Simulation summary

Si(111) covered by 1 ML H (one per top Si atom), etch step (*Si)3SiI + I(g) → (*Si)2SiI2 + *Si• (I• breaking the Si-Si back bond), in-plane supercell area: 1.15 nm2 by HSE06-D3(BJ)//r2SCAN+rVV10 with a ωB97M-V cluster correction (remark: not checked against measurements; without the halogen atom's spin-orbit coupling) => binding energy of the reactant on the surface before reaction (negative if bound) -0.35 eV
Zn2SnO4 (P4122) with 12.5% of the Zn sites occupied by Al (3.1×10²¹ cm⁻³), periodic neutral impurity centers, 6 O in the first coordination shell, pristine r2SCAN lattice vectors, non-SOC calculation by LAK on r2SCAN geometries (remark: the same calculation in HSE06 missed its lab check) => rigid-band blue shift of the absorption edge of the undoped host at the same electron density 1.902 eV, optical effective mass m*_opt from rigidly filling the undoped host's conduction band with as many electrons 0.575 m_e, bare plasma frequency ωp of the pristine host under rigid-band n-type doping to the same carrier density 2.72 eV
MFM capacitor at V = 0 (film: Pca21 Hf0.5Zr0.5O2 (111), both electrodes: Ru (0001)), 6 cation planes thick, ordered alloy, hcp Ru strained to fit the film, abrupt single-domain model, polarization relative to cubic fluorite, Pt replacing the metal in the top electrode's first plane, P pointing toward the top interface by HSE06 band edges on the r2SCAN+rVV10 line-up (remark: this method missed its lab check) => electron barrier height for polarization directed away from the interface 2.25 eV, conduction-band offset from the electrode Fermi level (P toward the interface) 2.53 eV, depth of the valence-band maximum below the electrode Fermi level (P away from the interface) 3.50 eV, p-type Schottky barrier with polarisation pointing towards the interface 3.22 eV
H_i defect in amorphous In-Ga-Zn oxide, cation ratio In:Ga:Zn = 10:1:1, mean across sites by DD-PBE0 + transition-state theory with r2SCAN prefactors (remark: a learned potential made the glass; not checked against measurements; in r2SCAN it would probably ionise first at some sites) => log10 k_hop(100 °C) in s⁻¹, minimum-Ea H migration between metal cations, defect charge -1 1.4
single CH4 molecule on a pristine freestanding hexagonal SiO2 bilayer, in its energy well inside the pore by r2SCAN+rVV10 => hole widening, mean in-plane move of the nearest Si atoms away from the penetrating species 0.02 Å
baddeleyite (zirconium dioxide), chlorine-on-oxygen substitution next to a scandium-on-zirconium substitution, charge -1, spin 1/2, on the O site with 3 Zr at a mean 2.09 Å, about C1 symmetry, nucleus: Cl with 1 Sc at 2.40 Å, 2 Zr at 2.44 to 2.56 Å and 3 O at 2.69 to 2.74 Å, part of the defect, 2.44 Å from the atom with the most spin by PBEsol on HSE06 geometries => CQ(³⁵Cl) 9.75 MHz, net unpaired spin inside the atomic Voronoi polyhedron 0.012 electrons
polar Pca2₁ Hf0.5Zr0.5O2 with cation-site Sc and anion-site H fractions of 3.12% and 1.56% respectively, stress-free, one Zr16Hf15ScO63H SQS, monodomain, 1 = long axis, 3 = polarization direction with fluorite as the nonpolar reference by HSE (remark: not checked against measurements) => 33 component of the piezoelectric strain tensor d -1.5 pm/V, 31 component of the piezoelectric strain tensor d -3.8 pm/V, 32 component of the piezoelectric strain tensor d -2.0 pm/V, 15 component of the piezoelectric strain tensor d -3.6 pm/V, 24 component of the piezoelectric strain tensor d 6.0 pm/V, thin-film piezoelectric coefficient d33,f along c, substrate-clamped -3.12 pm/V
Si-Si scission by HF2⁻(aq) (Si model cluster: Si(SiH3)F2-SiH3), 4 extra explicit H2O, [etchant] = 1 M, associative pathway by ωB97M-V/C-PCM//B3LYP-D4 (remark: this method missed its lab check; no saddle was found, so a constrained structure stands in for it) => G_rel of the 1st TS (forming Si–F bond, 25 °C, zero at separated reactants) 38.6 kJ/mol
reaction Ti(CH3)2Cp2* + H* → Ti(CH3)2(Cp)* + CpH* on Si/Ti-terminated C54-TiSi2(131) (axes a < b < c) by harmonic transition-state theory on optB88-vdW//rev-vdW-DF2 (remark: the same calculation in rev-vdW-DF2 missed its lab check on barriers; the path may rise further; only an estimate, as no saddle converged) => log10 of the forward rate constant in site⁻¹ s⁻¹ at 200 °C and unit coverages 6.7, log10 of the forward rate constant in site⁻¹ s⁻¹ at 300 °C and unit coverages 7.6, log10 of the forward rate constant in site⁻¹ s⁻¹ at 400 °C and unit coverages 8.3, log10 of the reverse reaction rate per site in s⁻¹ at unit coverages and 300 °C -1.7
o-hafnia (space group Pca21, no. 29), carbon-on-oxygen substitution, O site in a shell of 3 Hf, mean radius 2.10 Å, charge states 0 and -1 with net moments of 0 μB and 1 μB respectively, the -1 state being metastable by HISS => ΔQ (0/-1) 5.82 amu^½ Å, maximum ionic displacement between the 0 and -1 charge states 0.66 Å
4H-SiC (space group P63mc), Ti on Si's site next to interstitial O, 4H polytype, charge -1, spin 1/2, on the quasi-cubic site of Si, about Cs symmetry, nucleus: Ti with 1 O at 1.95 Å and 4 C at 2.03 to 2.08 Å, part of the defect and with the most spin by DD-PBE0 on HSE06 geometries (remark: this charge is never the stable one; sensitive to the k-mesh) => net unpaired spin inside the atomic Voronoi polyhedron 0.419 electrons
hexagonal rhenium (Re) (space group P63/mmc, no. 194), stretched along [10-10], otherwise unconstrained by r²SCAN (remark: in r2SCAN the structure is unstable, or nearly so, even before it's strained) => true tensile stress at 1% strain 4.65 GPa, true tensile stress at 2.5% strain 11.0 GPa, true tensile stress at 5% strain 19.9 GPa, true tensile stress at 7.5% strain 26.3 GPa, true tensile stress at 10% strain 31.8 GPa, true tensile stress at 12.5% strain 36.8 GPa
surface reaction CH3NCH_ads → CH3N_ads + CH_ads on Ni2Al3(10-11), Al termination by optB88-vdW//rev-vdW-DF2 (remark: not checked against measurements) => surface reaction energy ΔE, each adsorbate in its own cell -1.15 eV
periclase (magnesia), Cr_i migration, path: the lowest for long-range travel, charge +1 by r²SCAN (remark: the supercell may bias an open shell's anisotropy; not checked against measurements) => strain derivative of the migration barrier for biaxial strain in the (001) plane (tensile positive), minimum over orientations -290 meV/%, strain derivative of the migration barrier for biaxial strain in the (001) plane (tensile positive), maximum over orientations 136 meV/%, (∂Em/∂ε)_min over orientations, uniaxial stress along [110], tension positive -169 meV/%, highest change in migration barrier per unit tensile strain over all orientations, uniaxial stress along [110] 64 meV/%
wurtzite zinc(II) oxide (space group P63mc, no. 186), interstitial nitrogen atom, charge 0, spin 1/2, about Cs symmetry, nucleus: O with 4 Zn at 1.95 to 1.99 Å, 3.75 Å from the atom with the most spin, mean of 2 alike by HSE => ¹⁷O Fermi contact term -3.44 MHz, anisotropic part b of the ¹⁷O hyperfine interaction (A∥ = a_iso + 2b) -1.01 MHz, e²qQ/h for ¹⁷O 1.28 MHz, nuclear quadrupole coupling asymmetry η 0.22, net unpaired spin inside the atomic Voronoi polyhedron 0.005 electrons, PAW-sphere p spin population of the atom 0.004 electrons
V at an Ru site in a-Ru72B28, mean value over the sites sampled by RPBE on r2SCAN geometries (remark: the same calculation in r2SCAN missed its lab check; a learned potential made the glass; sites were chosen for an easy hop of the host's atom) => ΔQ relative to Ru self-diffusion (ΔEm − Eb, vacancy mechanism, Eb > 0 for attraction) -0.11 eV
clean Al(111), C atom (bonded to 3 H and N; one of 8 alike) of intact adsorbed Ti(NMe2)4, adsorbate coverage of 0.91 per nm² by r2SCAN+rVV10 (remark: partly dissociated, with a bond stretched by over 18%) => C-H bond length (min) 1.09 Å, longest C-H bond distance 1.10 Å, length of the C–N bond 1.47 Å, vertical distance above the highest heavy atom of the adsorbate-free surface 3.2 Å
wurtzite aluminum nitride, carbon-on-nitrogen substitution next to a zirconium-on-aluminum substitution, charge -1, spin 1/2, about Cs symmetry, nucleus: Al with 4 N at 1.84 to 1.90 Å, 3.22 Å from the atom with the most spin, mean of 2 alike by DD-PBE0 on HSE06 geometries (remark: the isotropic part lacks core polarization) => ²⁷Al Fermi contact coupling A_iso 46.5 MHz, ²⁷Al anisotropic hyperfine constant b (A∥ = a + 2b) 2.18 MHz
amorphous In-Ga-Zn oxide (In:Ga:Zn = 1:2:1), Zn atom (bonded to 5 O; 2.80 Å from the defect) at interstitial H (charge +1; as a hydroxyl; nearest metals Ga at 2.4 Å, Ga at 2.8 Å, Ga at 2.8 Å, Zn at 2.8 Å and Ga at 2.9 Å) by HSE06 on r2SCAN geometries (remark: such values missed their lab check; a learned potential made the glass; includes a lasting rearrangement of the glass; the sign means little, as η is near 1) => zinc-67 quadrupolar coupling C_Q -7.5 MHz
wurtzite GaN (space group P63mc), As on N's site next to Ca on Ga's site, charge 0, spin 1/2, about C3v symmetry, nucleus: N with 3 Ga at 1.88 to 1.91 Å and 1 Ca at 2.19 Å, 3.52 Å from the atom with the most spin, mean of 3 alike by HSE => PAW-sphere p spin population of the atom 0.013 electrons
a single Pb adatom on graphene by rev-vdW-DF2 (remark: the same calculation in r2SCAN+rVV10 missed its lab check on barriers) => adatom migration barrier for hopping in the most favorable direction 0.006 eV
Al-terminated γ-TiAl(110) slab with Si in a subsurface interstitial position, indices of the four-atom cell, 1.5 Si atoms/nm², most stable site up to 2.15 Å deep by rev-vdW-DF2 (remark: a whole plane shifted sideways, so it may depend on the slab's size; metastable, as a structure with a displaced host atom lies over 1 eV lower) => vibrational wavenumber of Si in the frozen host (lowest of its three modes) 336 cm-1, Si local vibrational mode (LVM) frequency, middle of three, host frozen 357 cm-1, highest of the three Si normal-mode frequencies in a rigid host 456 cm-1
chlorine-passivated Si0.5Ge0.5(100)-2×1 surface with a single Cl bonded to every dimer atom, etch step (*Ge)2(*GeCl)SiCl + H(g) → (*Ge)2SiHCl + *GeCl• (H• breaking the Si-Ge dimer bond, from the Si side), initial bond lengths at the reacting Si: Si–Cl 2.04, Si–Ge 2.38, 2.39 and 2.46 Å, cleaved bond 2.46 Å, 1.22 nm² supercell by r2SCAN+rVV10 (remark: its k-points omit Γ, so the gap may be too wide; one random arrangement of the alloy) => position of the slab's highest filled level prior to reaction, with the vacuum level set to zero -6.30 eV, E_LUMO (slab, before reaction, vs. vacuum) -4.82 eV
clean Mo(110), band of the skeletal bend at Si bonded to three C and three Mo (mixed with the Mo-C stretch of CH3 bonded to Mo and Si; symmetric Mo-Si stretch of Si bonded to three C and three Mo; one mode per cell) at the reacting site after the step SiMe3(NMe2) → SiMe3* + NMe2*, slab model with a cell area of 1.1 nm² by r2SCAN+rVV10 (remark: such values missed their lab check in r2SCAN+rVV10; the product may have lower forms) => harmonic wavenumber 334 cm-1, harmonic band position after H → D exchange 294 cm-1
alpha-aluminum oxide (space group R-3c, no. 167), germanium-on-aluminum substitution next to a germanium-on-aluminum substitution, charge -1, spin 1/2, about C1 symmetry, nucleus: Ge with 6 O at 2.05 to 2.31 Å, part of the defect, 3.43 Å from the atom with the most spin by HSE (remark: this charge is never the stable one; the isotropic part lacks core polarization) => ⁷³Ge A-tensor principal component with the smallest absolute value -5.14 MHz, principal HFCC A(⁷³Ge), intermediate in magnitude -5.20 MHz, germanium-73 hyperfine interaction along the principal axis of strongest coupling -5.36 MHz
alpha-beryllia, interstitial iron atom, chemical potentials referenced to the elemental phases by r2SCAN with HSE06 band edges (remark: a lower state may be missing; not checked against measurements) => defect formation energy with EF halfway between the VBM and CBM 9.10 eV, ground-state defect charge for EF − EV = Eg/2 1 e
cubic cobalt aluminide (CoAl) (space group Pm-3m, no. 221), cleavage along the (110) plane, cleaved between atomic layers 1.99 Å apart, each surface terminated by both Co and Al by r2SCAN+rVV10 on r2SCAN geometries (remark: not checked against measurements; alternating moments, which are left out, would lower it) => sum of the unrelaxed surface energies of the two cleavage faces (γ1 + γ2) 5.60 J m⁻², peak cohesive stress in unrelaxed cleavage, approximated by the stress at r2SCAN's peak-stress opening 39.1 GPa
F-precovered Ru(0001) (11.8 F per nm²) with adsorbed RuF5, periodic surface cell of 1.02 square nanometres by RPBE//rev-vdW-DF2 (remark: the same calculation in rev-vdW-DF2 missed its lab check on clean surfaces; an adsorbed state may be short-lived) => E_ads (negative if bound) 2.45 eV, change in adsorption energy relative to the clean surface (positive = weaker binding) 5.27 eV
orthorhombic zirconium disilicide (ZrSi2) (space group Cmcm, no. 63), Re dissolved, chemical potentials bounded by the elemental phases or spontaneous vacancy formation, competing compounds not considered by optB86b-vdW on r2SCAN geometries (remark: not checked against measurements) => equilibrium Ea for interstitial diffusion from the ground-state site, Zr-rich 3.59 eV, equilibrium Ea for interstitial diffusion from the ground-state site, Si-rich 3.59 eV
Al(CH3)2Cl* → Al(CH3)Cl* + CH3* on the (110) face of NiAl, Al/Ni-terminated, with 8.5 CO nm⁻² preadsorbed, periodic surface cell of 0.94 square nanometres by rev-vdW-DF2 (remark: this method missed its lab check on clean surfaces' barriers; the barrier may be too high, as the path starts above the reactants' lowest state) => forward barrier Ea,fwd, referenced to the adsorbed reactant 0.75 eV
amorphous InGaZnO4 (cooled at 3 K/ps), O atom (bonded to 1 In, 1 Ga and 1 Zn; 3.66 Å from the defect) at an O vacancy with one H 2.4 Å away (charge -1; as H on metal; the missing O was bonded to 2 Ga and 1 Zn; the metals nearest to the vacant site are Zn at 1.4 Å, Ga at 1.4 Å, Ga at 2.0 Å, Zn at 3.4 Å and Zn at 3.7 Å) by r²SCAN (remark: such values missed their lab check; a learned potential made the glass; it may ionize in a larger cell; metals trap two of the electrons, and in HSE06 such forms are almost never as stable as charge +1) => oxygen-17 quadrupolar coupling C_Q 4.55 MHz, asymmetry parameter of the nuclear quadrupole interaction 0.63
oxygen vacancy in amorphous In–Hf–O (In:Hf = 5:1), mean across sites by DD-PBE0 (remark: a learned potential made the glass; not checked against measurements; leaves out sites that trap nothing, so probably too deep for the whole film; some of its traps are shallow in r2SCAN, and may ionise in a larger cell) => (2+/0) defect level below the bottom of the conduction band -0.14 eV, (+2/0) charge transition level below the conduction band minimum, after any downhill hop in each charge state -0.30 eV, +2/0 transition level below the conduction band, with both charges kept at one site 0.25 eV